Computed values

3C-SiC (space group F-43m), Cu on Si's site, 3C polytype, charge -2, spin 1/2, about C1 symmetry, nucleus: C with 3 Si at 1.80 to 1.82 Å and 1 Cu at 2.04 Å, 2.04 Å from the atom with the most spin by r2SCAN on HSE06 geometries => net unpaired spin inside the atomic Voronoi polyhedron 0.064 electrons